{"formula": "SrGa2Si4(001) surface", "sg": "No. 36", "xc": "r2SCAN meta-GGA", "surface energy [J m⁻²]": 0.93}